DFT results

* monoclinic I1 K2 Ni1 O6 [C2/m]: r2SCAN I–O nearest-neighbor distance 1.86 Å, Ni–O nearest-neighbor distance 1.90 Å, K–O nearest-neighbor distance 2.78 Å
* tetragonal Cs10 Po4 S1 [I4/m]: r2SCAN+rVV10 Cs–S nearest-neighbor distance 3.59 Å, Cs–Po nearest-neighbor distance 3.87 Å